Simulation summary

crystal	symmetry	functional	remark	result
InBiSbTe	P-1, triclinic	DFT-PBEsol	-	density of states within about 0.4 eV of the Fermi level 0.358 states/eV per atom; energy of mixing from InSb2Te and InBi2Te in the P-1 structure -10.73 meV/atom
NbGeSe	P4/nmm	HSE06+D3(BJ)	doubtful: the cells may differ in a second way, such as a distortion that only some of them made, so their differences needn't come from the stated change	density of states within about 0.4 eV of the Fermi level 0.351 states/eV per atom; highest zone-centre vibration of the computed cell 327.7 cm⁻¹
SnSi4GeC4	Cm	DFT-PBEsol	-	density of states within about 0.4 eV of the Fermi level 0.091 states/eV per atom; highest zone-centre vibration of the computed cell 829.5 cm⁻¹; energy of mixing from SnSi4Ge5 and SnSi4C5 in the Imm2 structure 181.2 meV/atom
Ge2S3Te	Pmn2_1, orthorhombic	rev-vdW-DF2	doubtful: it relaxed to a cell whose proportions differ from the given one's by over 8%	density of states within about 0.4 eV of the Fermi level 0.320 states/eV per atom
CaMgAu2Ga	F222, orthorhombic	DFT-r2SCAN	-	density of states within about 0.4 eV of the Fermi level 0.429 states/eV per atom; highest zone-centre vibration of the computed cell 270.9 cm⁻¹
Nb5Zn	Cmmm	DFT (LDA)	-	density of states within about 0.4 eV of the Fermi level 0.991 states/eV per atom
CaMg5Ge2O2	Imm2, orthorhombic	rev-vdW-DF2	-	density of states within about 0.4 eV of the Fermi level 0.102 states/eV per atom
TaV2Pd2	Fmmm	DFT-r2SCAN	-	density of states within about 0.4 eV of the Fermi level 0.914 states/eV per atom; highest zone-centre vibration of the computed cell 260.4 cm⁻¹; energy of mixing from Ta3Pd2 and V3Pd2 in the I4/mmm structure 63.70 meV/atom